## L21 Ni2HfGa
r2SCAN results
resistivity at 300 K: 59.0 μΩ cm